Computed values

crystal	system	method	lattice thermal conductivity along c at 300 K by the Boltzmann equation in PBEsol [W/(m K)]
chalcopyrite BeSnP2	temperature: 300	GGA-PBEsol	29.13